hcp elemental iron, +2% [1$\bar{1}$00] uniaxial strain | PBEsol+DMFT | largest lasting moment of a d shell in the paramagnet 0.345 μB | largest instantaneous moment of a d shell 1.866 μB | mass enhancement of the quasiparticles 1.567
MnFeRhGe (F$\bar{4}$3m, cubic), -0.8% (111) biaxial strain | PBEsol+DMFT | largest lasting moment of a d shell in the paramagnet 3.425 μB | largest instantaneous moment of a d shell 3.610 μB